Q: What does r2SCAN+rVV10 give for MgNiFeSnSe4 (space group Pma2) (remark: the magnetic order is undecided)?
A: The net spin moment is 0.06 μ_B/atom.

Task: estimate the DFT (r2SCAN) result for FeScGaAlN4 (space group I4/mmm).
Answer: net spin moment 0.00 μ_B/atom

Q: What does DFT (r2SCAN) give for Ti3Nb2Fe7 (space group P-3m1)?
A: The net spin moment is 1.02 μ_B/atom.

Task: estimate the DFT (r2SCAN) result for Au2GeMoO6 (space group P2_1/m).
Answer: net spin moment 0.00 μ_B/atom

Q: What does DFT (r2SCAN) give for α-manganese molybdate?
A: The net spin moment is 0.00 μ_B/atom.

Task: estimate the r2SCAN+rVV10 result for CdMoTe2 (space group Pm).
Answer: net spin moment 0.00 μ_B/atom

Task: estimate the DFT (r2SCAN) result for WSi3 (space group Pm-3n).
Answer: net spin moment 0.00 μ_B/atom

Q: What does r2SCAN+rVV10 give for YAlAs2 (space group Pmn2_1)?
A: The net spin moment is 0.00 μ_B/atom.